Computed values

- cerium tin sulfide CeSn3S8 [Pm-3m, no. 221]: DFT (r2SCAN) (remark: doubtful: the cell and its end members may not have kept one structure) alloy formation enthalpy from the Fm-3m parent compounds CeS2 and SnS2 17.63 meV atom⁻¹